Calculated properties

H-covered 4H-SiC(000-1) with bilayer steps, reaction H* + H* → H2(g) (recombinative desorption) at two neighbouring atoms of a step's edge (Si-H and Si-H), 2.62 nm² cell by r2SCAN+rVV10 (remark: this method missed its lab check on barriers; a spin crossing wasn't calculated) -> activation barrier 3.14 eV, reverse barrier (from the adsorbed products) 0.05 eV, overall barrier (largest rise from any state to a later one, desorption included) 3.14 eV
Σ85 (11 7 0)[001] symmetric tilt grain boundary in bcc Mo by GGA-PBEsol (remark: not checked against measurements) -> work of separation 4.82 J/m²
regular Si-Si bond with added 2 F near the interface of SiO2 on Si(001), 0.2 Å into the amorphous SiO2 from interface 2 by HSE (remark: one site in one model) -> net spin moment (charge state 0) 0.00 μB
a-Si₃N₄ with 4.3 NH₂/nm² and 4.3 NH/nm², reaction N-H* + SiHCl3 → N-SiHCl2* + HCl, 1.16 nm² cell, gas at 10 Pa by transition-state theory on HSE06-D3(BJ)//r2SCAN+rVV10 (remark: r2SCAN+rVV10 missed its lab check on sticking probabilities; includes a surface proton's move; its edge-sharing tetrahedra may be unusually reactive; one patch of a glass that a learned potential made; the adsorbed by-product has given its proton to another atom; the slab has a lower form) -> log10 of the net rate per site in s⁻¹, ignoring competing reactions (150 °C) 4.3, log10 of the net rate per site in s⁻¹, ignoring competing reactions (250 °C) 4.0, log10 of the net rate per site in s⁻¹, ignoring competing reactions (350 °C) 3.4, log10 of the net rate per site in s⁻¹, ignoring competing reactions (450 °C) 2.9
atomic C on the Si-terminated tetragonal WSi2(112) surface, 1.2 C atoms/nm², most stable site by RPBE on rescaled rev-vdW-DF2 geometries (remark: the same calculation in rev-vdW-DF2 missed its lab check on pure metals) -> adsorption energy (C taken from gaseous CH4 minus 2 H2, negative if exothermic) 2.44 eV
H₃PO₄-assisted hydrolysis of the Si–O bond in Si(OH)₃-OAl(OH)₂(H₂O) (aluminum silicate cluster model) in aqueous solution, 3 further explicit waters, etchant at 1 mol/L, associative path by ωB97M-V/SMD//B3LYP-D4 (remark: this method missed its lab check; includes the metal's uptake of water; the metal may hold too few waters; forms with a further bridge, which can be much lower, were left out) -> electronic energy of the third intermediate relative to the separated reactants (adduct) -31.5 kJ/mol, electronic energy of the fourth transition state relative to the separated reactants (Si-O breaks) -26.2 kJ/mol, electronic energy of the product complex relative to the separated reactants -57.2 kJ/mol
OH-terminated α-cristobalite SiO₂(101) bearing 4.9 single Si–OH groups per square nanometer, C atom (in C6H6N; bonded to H and 2 C; one of 5 alike) of the adsorbed product of the step OH* + aniline → NHPh* + H2O, coverage 0.61 per nm² by PBEsol ΔSCF on r2SCAN+rVV10 geometries (remark: not checked against measurements; the product may have lower forms) -> core-level C 1s binding-energy shift (relative to C bonded to H and 2 C in gaseous aniline, 1.39 and 1.40 Å from its heavy neighbours) 0.00 eV
Er-doped tetragonal (P42/nmc) ZrO₂ with Er on 6.25% of cation sites and compensating vacancies on 1.56% of O sites, clamped to the polar phase's (111) plane at +2% biaxial strain, in its own lowest orientation, one quasi-random Zr30Er2O63 cell by r2SCAN+rVV10 (remark: not checked against measurements; the tetragonal cell is distorted, and is tetragonal only on average; 4f levels left out) -> calculated band gap (counting any defect levels) 4.49 eV
CH₂OH* → HCHO* + H* on Co/Si-terminated CoSi₂(110) by RPBE//rev-vdW-DF2 -> activation barrier from the adsorbed reactant 0.42 eV
gas-phase dissociative ionization e⁻ + ZrCl4(thf) → ZrCl3(thf)⁺ + Cl + 2 e⁻, thf: tetrahydrofuran by ωB97M-V//ωB97X-D3(BJ) (remark: not checked against measurements) -> thermochemical threshold energy at 0 K 10.52 eV
one added water molecule (whole or as two hydroxyls) in amorphous InGaZnO4, at a site beside a void where it rests at charge 0 as two hydroxyls, with O bonded to Ga at 1.83 Å, Zn at 1.92 Å, and O bonded to Ga at 1.91 Å, In at 2.11 Å, Fermi level at the conduction band minimum, against water vapour by DD-PBE0 (remark: a learned potential made the glass; not checked against measurements, and a related check on crystals missed; without dispersion; one site in one model; includes a lasting rearrangement of the glass) -> formation energy (charge 0) -1.40 eV
α-Al₂O₃ in R3̄c, tin dopant on an aluminum site (Sn_Al), charge 0, spin 1/2, about C3 symmetry, nucleus: O with 3 Al at 1.85 to 1.97 Å and 1 Sn at 2.21 Å, 2.21 Å from the atom with the most spin, mean of 3 alike by HSE (remark: this charge is never the stable one) -> isotropic ¹⁷O hyperfine coupling a -31.5 MHz, axial ¹⁷O hyperfine coupling b (A∥ = a + 2b) -5.45 MHz, quadrupole coupling eQVzz/h of ¹⁷O 2.26 MHz, field-gradient asymmetry η 0.71, net spin on the atom (in its Voronoi cell) 0.034 electrons, net s spin on the atom (in its PAW sphere) 0.004 electrons
bare Pt(111) versus methylated amorphous SiO₂ (a model of SiOCH), with 2.8 Si-CH₃ and 1.4 OH per nm², initial uptake of tricarbonyl(trimethylenemethane)ruthenium after the inhibitor bis(dimethylamino)dimethylsilane (100 Pa; a full layer wherever it stays), precursor at 10 Pa by transition-state theory on optB88-vdW//r2SCAN+rVV10 (no better than guessing on published processes) (remark: r2SCAN+rVV10 missed its lab check on sticking probabilities; first steps on ideal surfaces, not a film's selectivity; one patch of a glass that a learned potential made; the limits are for a further step that takes 1 s or no time; the slab may have a lower form; this approach missed its lab check on selectivity; uptake on Pt(111) may be too high; uptake on SiOCH may be too high) -> lower limit of log10 of the uptake rate on Pt(111) over that on SiOCH (150 °C) 17.2, lower limit of log10 of the uptake rate on Pt(111) over that on SiOCH (250 °C) 14.8, lower limit of log10 of the uptake rate on Pt(111) over that on SiOCH (350 °C) 13.1, upper limit of log10 of the uptake rate on Pt(111) over that on SiOCH (150 °C) 19.5, upper limit of log10 of the uptake rate on Pt(111) over that on SiOCH (250 °C) 16.7, upper limit of log10 of the uptake rate on Pt(111) over that on SiOCH (350 °C) 14.7
the first intermediate in the aqueous oxidation of the Ge-Si bond of Ge(SiH3)2F-SiH3 (a cluster model of SiGe) by HO2⁻, 3 further explicit waters, etchant at 1 mol/L, multistep oxidation; at this point: with the bond whole by B3LYP-D4/C-PCM -> Ge-Si distance (bond to the leaving group) 2.760 Å
B2 ScAg in Pm-3m by GGA-PBEsol -> lattice constant a 3.383 Å; vs experimental value: a = 3.412 Å (CsCl type, 298 K)
HfCp(NMe2)3 adsorbed on bare Ir(111), coverage 0.98 per nm², intact by r2SCAN+rVV10 -> deformation energy of the surface 1.03 eV, deformation energy of the adsorbate 1.99 eV, interaction energy of the deformed adsorbate and surface -6.16 eV, nonlocal dispersion term of the adsorption energy -1.64 eV
N/ZrN(100) (single adatom, bare surface) by rev-vdW-DF2 (remark: not checked against measurements; the program warned about an electronic state) -> adsorption energy from the free atom (negative if bound) -4.476 eV
the reaction W(CH3)F5* + H* → WF5* + CH4* on W(110) by RPBE//rev-vdW-DF2 (remark: only an estimate, as no saddle converged) -> activation barrier from the separately adsorbed reactants 0.07 eV
hydroxylated (1̄11) surface of monoclinic ZrO₂ with 4.5 bridging OH groups per nm², surface O atom (bonded to 3 Zr, and to Zr of the adsorbate; 0.9 Å below the adsorbate-free surface's top heavy atom) beside the adsorbed product of the step O-Zr(NMe2)3* + O3 → O-Zr(NMe2)2(NMeCH2-OOOH)* (earlier: Zr(NMe2)4 binds at O-H and loses NMe2 as HNMe2), coverage 0.75 per nm² by HSE06 ΔSCF on r2SCAN+rVV10 geometries (remark: its lab check passed, but had no case like this; the product may have lower forms) -> core-level O 1s binding energy (from the vacuum level of the adsorbate-free surface, calibrated to one measured line) 534.60 eV, core-level O 1s binding-energy shift (relative to the substrate's own line) -0.04 eV
NiAs-type NiBi in P63/mmc by PBEsol + Boltzmann transport with electron-phonon scattering (remark: the same calculation in r2SCAN missed its lab check) -> phonon-limited resistivity at 295 K (along a) 8.43 μΩ cm, phonon-limited resistivity at 295 K (along c) 12.2 μΩ cm, phonon-limited resistivity at 295 K (from the conductivity's mean over directions) 9.39 μΩ cm, electron mean free path at 295 K, as ρλ over the phonon-limited resistivity 9.27 nm
gas-phase dissociative ionization e⁻ + Mg(OEt) → Mg⁺ + OEt + 2 e⁻ by B2GP-PLYP-D3(BJ)//ωB97X-D3(BJ) (remark: not checked against measurements; a structure keeps a stray imaginary mode) -> thermochemical threshold energy at 0 K 10.08 eV
gaseous Rh(C5Me5)(C2H4), name: (ethylene)(pentamethylcyclopentadienyl)rhodium by ωB97X-D3(BJ) -> zero-point energy 7.554 eV
Pd adatom on free-standing monolayer 2H-MoSe₂ by r2SCAN+rVV10 (remark: not checked against measurements) -> formation energy when neutral (from fcc Pd) 1.94 eV
gas-phase dissociative ionization e⁻ + InH3(NHMe2) → InH2(NHMe2)⁺ + H + 2 e⁻ by r2SCAN-D4//ωB97X-D3(BJ) (remark: not checked against measurements) -> thermochemical threshold energy at 0 K 8.61 eV
clean Cu(111) surface, reaction MoCl5 → MoCl4* + Cl* at a full inhibitor layer of acetic acid (bound by AcOH → C2H3O2* + ½ H2; 6.7 per nm²), 1.48 nm² cell, gas at 10 Pa by transition-state theory on rev-vdW-DF2//r2SCAN+rVV10 (remark: not checked against measurements; the adsorbed precursor is ionized, so this holds only at about one per cell; the inhibitors move aside, over an unknown barrier; the product can fall back, so it assumes a further step that takes 1 s; with estimated vibrations) -> log10 of the net rate per site in s⁻¹, ignoring competing reactions (250 °C) -7.5, log10 of the net rate per site in s⁻¹, ignoring competing reactions (400 °C) -8.9, log10 of the net rate per site in s⁻¹, ignoring competing reactions (550 °C) -9.7
an isolated pair of neutral H and Xe atoms, lowest electronic state found, relative to the separate atoms by scalar-relativistic PBE0 (remark: not checked against measurements) -> interaction energy (2 Å apart) 0.592 eV, interaction energy (2.2 Å apart) 0.342 eV, interaction energy (2.4 Å apart) 0.199 eV, interaction energy (2.6 Å apart) 0.115 eV, interaction energy (2.8 Å apart) 0.065 eV
amorphous indium gallium zinc oxide with an atomic ratio of In:Ga:Zn = 1:1:2, In atom (neighbours O at 2.01, 2.11, 2.20, 2.25 and 2.26 Å; nearest metal Zn at 2.96 Å; 2.32 Å from the defect) at an O vacancy (charge +1; the missing O was bonded to 1 In, 1 Ga and 2 Zn; nearest metals Zn at 1.7 Å, Zn at 2.0 Å, In at 2.3 Å, Ga at 2.9 Å and Ga at 3.7 Å) by HSE06 on r2SCAN geometries (remark: not checked against measurements; a learned potential made the glass; this method's Ga and In couplings were 30 to 70% too small in two measured radicals; the isotropic part lacks core polarization; this form is never the stable one in HSE06) -> isotropic ¹¹⁵In hyperfine coupling 107 MHz, principal ¹¹⁵In hyperfine value (smallest in size) 88.0 MHz, principal ¹¹⁵In hyperfine value (middle in size) 93.0 MHz, principal ¹¹⁵In hyperfine value (largest in size) 139 MHz
Mo self-diffusion along the coincidence interface of Mo(110) with Ti(0001), matched at 15:14 surface cells, rotated by 0.4°, Ti strained by 1.4% and -0.6% by RPBE (remark: the same calculation in r2SCAN missed its lab check; an idealized interface; metastable, as the host can rebuild around the defect) -> formation energy of the Mo vacancy 2.44 eV
amorphous indium gallium zinc oxide with an atomic ratio of In:Ga:Zn = 2:1:1, O atom (bonded to 3 In and 1 Zn; 3.50 Å from the defect) at interstitial H (charge -1; as H on metal; nearest metals Zn at 1.6 Å, Ga at 1.8 Å, In at 3.0 Å, In at 3.2 Å and Zn at 3.3 Å) by r²SCAN (remark: such values missed their lab check; a learned potential made the glass; usually not the lowest form at this charge; the sign means little, as η is near 1) -> quadrupole coupling C_Q of ¹⁷O 1.82 MHz, field-gradient asymmetry η 0.97
an interstitial O2 molecule in amorphous In-Zn oxide (In:Zn = 5:1), at a site beside a void where it rests at charge 0 as a triplet O2 molecule, with O bonded to In at 2.65 Å, and O bonded to In at 2.54 Å by HISS (remark: a learned potential made the glass; not checked against measurements, and a related check on crystals missed; one site in one model) -> effective correlation energy U 1.23 eV
amorphous indium gallium zinc oxide with an atomic ratio of In:Ga:Zn = 4:1:1, In atom (bonded to 5 O; 3.53 Å from the defect) at interstitial H (charge -1; as a hydroxyl; nearest metals In at 2.6 Å, In at 2.6 Å, Zn at 2.7 Å, In at 2.8 Å and In at 2.8 Å) by HSE06 on r2SCAN geometries (remark: such values missed their lab check, which had only other elements; a learned potential made the glass; metals trap two of the electrons, and in HSE06 such forms are almost never as stable as charge +1) -> quadrupole coupling C_Q of ¹¹⁵In 170 MHz
a-HfO₂ with an OH site density of 6.7 sites/nm², reaction O-H* + Hf(OtBu)4 → O-Hf(OtBu)3* + tBuOH (Hf(OtBu)4 = tetrakis(tert-butoxo)hafnium) at a full inhibitor layer of butylphosphonic acid (bound by BuPO3H2 + OH* → PC4H10O3* + H2O; 3.3 per nm²), less one molecule per cell,, 1.19 nm² cell by ωB97M-V//r2SCAN+rVV10 (remark: not checked against measurements; a surface atom is drawn up, over an unknown barrier; an unconfirmed saddle; one patch of a glass that a learned potential made) -> transition-state energy (relative to the separated reactants) -0.43 eV, shift of the transition-state energy by the inhibitor (inhibited less uninhibited surface, each at its best site) 1.69 eV